Compound	Symmetry	Theory	Result
ilmenite NiO3Ti	-	r2SCAN+U shifted to the HSE06 gap	direct-transition absorption onset at α = 1 × 10⁴ cm⁻¹ 4.30 eV; computed absorption onset relative to the band gap 0.01 eV; direct-transition absorption onset at α = 10 × 10⁴ cm⁻¹ 4.53 eV; direct-transition absorption coefficient α(589 nm) 0.00 per μm; ideal solar cell efficiency η (thickness L = 0.5 μm, direct absorption) 0.0 %
tetragonal Cs2GeI4	I4/mmm	r2SCAN+SOC	SOC-induced valence-band spin splitting 0.00 meV; valence-band spin-splitting coefficient α 0.00 eV Å; SOC-induced conduction-band spin splitting 0.00 meV; k-linear conduction-band spin-splitting coefficient 0.00 eV Å
monazite-type AsLaO4	-	r2SCAN meta-GGA	C46 -10.0 GPa
tetragonal AuNiPSr	P4/nmm	r2SCAN meta-GGA	worst-axis resistivity scaling figure of merit ρ0 × λ 79.3 ×10⁻¹⁶ Ω m²